Computed values

Compound  System  Functional  Remark  Result
reaction Ru(CH2CHCHCH2)(PhEt)* → Ru(cyclo[C(CHCH3)CHCHCHCHCH])(CH2CHCHCH2)* + H* on Ru(0001) precovered with 7.5 H per nm²  1.59 nm² cell, PhEt: ethylbenzene  harmonic transition-state theory on rev-vdW-DF2  this method missed its lab check on clean surfaces' barriers; may be too fast, as any rise to the separated fragments isn't counted  log₁₀ of the forward rate constant kf (s⁻¹) at 200 °C 9.9; log₁₀ of the forward rate constant kf (s⁻¹) at 300 °C 10.4; log₁₀ of the forward rate constant kf (s⁻¹) at 400 °C 10.7; log10 of the reactive sticking coefficient at 300 °C, neglecting site blocking by the layer 0.0
*CH₃C(O)CHCHCHCHCH + *O → *CH₂C(O)CHCHCHCHCH + *OH on Mo(110)  -  harmonic transition-state theory on rev-vdW-DF2  this method missed its lab check on barriers; the barrier may be too low, as DFT didn't follow the whole path  common logarithm of the rate constant of the forward reaction in s⁻¹ per site, at 200 °C and unit coverages -1.1; common logarithm of the rate constant of the forward reaction in s⁻¹ per site, at 300 °C and unit coverages 1.2; common logarithm of the rate constant of the forward reaction in s⁻¹ per site, at 400 °C and unit coverages 2.9; lg(k_rev/s⁻¹) at 300 °C, site-normalised, unit coverages 6.2